Crystal & System & Theory & Remark & E_ads of the reactant (negative if bound) [eV] & ΣE(isolated products) − ΣE(isolated reactants) [eV] & Overall reaction energy at the best site identified (reactants and products both separated) [eV] & Energy of the adsorbed products relative to the separated reactants [eV] & Desorption energy E_des of the volatile product [eV] \\
\hline
α-cristobalite SiO2(101) with 4.9 single silanols per nm² & etch step (*NH)SiF2(CH3) + HF(g) → *NH2 + SiF3(CH3)(g) (HF breaking the last Si-N back bond), 1.63 nm² cell & HSE06-D3(BJ)//r2SCAN+rVV10 & not checked against measurements & -0.49 & -0.43 & -0.54 & -0.94 & 0.51 \\